DFT results

When Ta-N bond breaking by aqueous H3PO4 etchant on surface-oxidized Ta nitride (surface cluster model TaO(OH)2-NHTaO(OH)2) (3 further explicit waters, etchant at 1 mol/L, a path on which the metal first binds the new group) is calculated with ωB97M-V/SMD//B3LYP-D4 (remark: this method missed its lab check; the metal has fewer neighbors than in many solids, so may react far more easily than its film; the metal may hold too few waters; ωB97M-V's barriers on metals are below measured ones; forms with a further bridge, which can be much lower, were left out), the gas-phase electronic energy term in the Gibbs free energy barrier ΔG‡ at 25 °C is 136.4 kJ mol⁻¹, the solvation contribution to the Gibbs free energy of activation (implicit solvent, 25 °C) is -60.1 kJ mol⁻¹, the vibrational zero-point term in the activation Gibbs energy at T = 25 °C is -5.1 kJ mol⁻¹, the thermal enthalpy contribution to ΔG‡ at 25 °C is 0.7 kJ mol⁻¹ and the −TΔS contribution to ΔG‡ at 25 °C is -2.4 kJ mol⁻¹.

When the aqueous oxidation of the Si-Si bond of SiH(OH)-Si on an edge of a ten-atom cage cut from silicon and capped with H, as on a (100) face (a cluster model of silicon) by peracetic acid (3 further explicit waters, etchant at 1 mol/L, multistep oxidation) is calculated with ωB97M-V/SMD//B3LYP-D4 (remark: this method missed its lab check; a lower path may exist), the gas-phase electronic energy term in the Gibbs free energy barrier ΔG‡ at 25 °C is 22.0 kJ mol⁻¹, the solvation contribution to the Gibbs free energy of activation (implicit solvent, 25 °C) is -2.4 kJ mol⁻¹, the vibrational zero-point term in the activation Gibbs energy at T = 25 °C is 3.4 kJ mol⁻¹, the thermal enthalpy contribution to ΔG‡ at 25 °C is 2.3 kJ mol⁻¹ and the −TΔS contribution to ΔG‡ at 25 °C is 53.2 kJ mol⁻¹.

We ran ωB97M-V/SMD//B3LYP-D4 on HF-assisted hydrolysis of the Si–F bond in Si(OSiH3)2(OH)–F (a cluster model of fluorinated SiO2) in aqueous solution (3 further explicit waters, etchant at 1 mol/L, associative path) (remark: this method missed its lab check) and found that its gas-phase electronic energy term in the Gibbs free energy barrier ΔG‡ at 25 °C is 4.3 kJ mol⁻¹, its solvation contribution to the Gibbs free energy of activation (implicit solvent, 25 °C) is -4.2 kJ mol⁻¹, its vibrational zero-point term in the activation Gibbs energy at T = 25 °C is 13.0 kJ mol⁻¹, its thermal enthalpy contribution to ΔG‡ at 25 °C is -5.6 kJ mol⁻¹ and its −TΔS contribution to ΔG‡ at 25 °C is 68.1 kJ mol⁻¹.

We ran ωB97M-V/SMD//B3LYP-D4 on the aqueous-phase oxidation of InCl2(H2O)-AsH2 (a model cluster for InAs) with Br2 at the In-As bond (3 further explicit waters, etchant at 1 mol/L, one-step oxidation) (remark: this method missed its lab check; rough, as its top isn't a saddle; the metal has fewer neighbors than in many solids, so may react far more easily than its film; the metal may hold too few waters; ωB97M-V's barriers on metals are below measured ones) and found that its gas-phase electronic energy term in the Gibbs free energy barrier ΔG‡ at 25 °C is -118.2 kJ mol⁻¹, its solvation contribution to the Gibbs free energy of activation (implicit solvent, 25 °C) is 67.7 kJ mol⁻¹, its vibrational zero-point term in the activation Gibbs energy at T = 25 °C is 7.9 kJ mol⁻¹, its thermal enthalpy contribution to ΔG‡ at 25 °C is 0.3 kJ mol⁻¹ and its −TΔS contribution to ΔG‡ at 25 °C is 58.1 kJ mol⁻¹.

When Si(GeH3)(OH)2–GeH3 + H3O⁺(aq) (Si–Ge acid hydrolysis, SiGe cluster model) (3 further explicit waters, etchant at 1 mol/L, direct path with no adduct) is calculated with ωB97M-V/SMD//B3LYP-D4 (remark: this method missed its lab check; probably too high, as the hydronium must stay beside the bond; ωB97M-V's barriers for Ge and SiGe are far above those from measured etch rates), the gas-phase electronic energy term in the Gibbs free energy barrier ΔG‡ at 25 °C is 201.4 kJ mol⁻¹, the solvation contribution to the Gibbs free energy of activation (implicit solvent, 25 °C) is -150.7 kJ mol⁻¹, the vibrational zero-point term in the activation Gibbs energy at T = 25 °C is 10.7 kJ mol⁻¹, the thermal enthalpy contribution to ΔG‡ at 25 °C is -7.4 kJ mol⁻¹ and the −TΔS contribution to ΔG‡ at 25 °C is 69.8 kJ mol⁻¹.

When the aqueous cleavage of the Ge-Cl bond of Ge(OH)3-Cl by OH⁻ (3 further explicit waters, etchant at 1 mol/L, associative path) is calculated with ωB97M-V/SMD//B3LYP-D4 (remark: this method missed its lab check), the gas-phase electronic energy term in the Gibbs free energy barrier ΔG‡ at 25 °C is 7.4 kJ mol⁻¹, the solvation contribution to the Gibbs free energy of activation (implicit solvent, 25 °C) is 18.5 kJ mol⁻¹, the vibrational zero-point term in the activation Gibbs energy at T = 25 °C is -0.4 kJ mol⁻¹, the thermal enthalpy contribution to ΔG‡ at 25 °C is -4.0 kJ mol⁻¹ and the −TΔS contribution to ΔG‡ at 25 °C is 13.1 kJ mol⁻¹.

We ran ωB97M-V/SMD//B3LYP-D4 on the aqueous cleavage of the Si-N bond of Si(SiH3)(NH2)2-NHSiH3 (a cluster model of silicon-rich nitride) by F⁻ (3 further explicit waters, etchant at 1 mol/L, associative path) (remark: this method missed its lab check; the vibrations don't confirm a saddle; ωB97M-V's Si-N barriers are far below those from measured etch rates) and found that its gas-phase electronic energy term in the Gibbs free energy barrier ΔG‡ at 25 °C is 4.7 kJ mol⁻¹, its solvation contribution to the Gibbs free energy of activation (implicit solvent, 25 °C) is 2.3 kJ mol⁻¹, its vibrational zero-point term in the activation Gibbs energy at T = 25 °C is 9.1 kJ mol⁻¹, its thermal enthalpy contribution to ΔG‡ at 25 °C is -4.4 kJ mol⁻¹ and its −TΔS contribution to ΔG‡ at 25 °C is 65.0 kJ mol⁻¹.

When the reaction SiH2(OH)-SiH2SiH3 + OH⁻ (Si-Si cleavage, aqueous, Si cluster model) (3 further explicit waters, etchant at 1 mol/L, associative path) is calculated with ωB97M-V/SMD//B3LYP-D4 (remark: this method missed its lab check), the gas-phase electronic energy term in the Gibbs free energy barrier ΔG‡ at 25 °C is 34.4 kJ mol⁻¹, the solvation contribution to the Gibbs free energy of activation (implicit solvent, 25 °C) is 8.6 kJ mol⁻¹, the vibrational zero-point term in the activation Gibbs energy at T = 25 °C is -1.1 kJ mol⁻¹, the thermal enthalpy contribution to ΔG‡ at 25 °C is -4.1 kJ mol⁻¹ and the −TΔS contribution to ΔG‡ at 25 °C is 9.3 kJ mol⁻¹.